{"formula": "Sc3Ge2", "sg": "No. 51", "xc": "r²SCAN", "density [g/cm³]": 4.64, "energy above competing phases [meV/atom]": 76, "cohesive energy [eV/atom]": 4.82, "states at Fermi level [per eV per atom]": 0.55}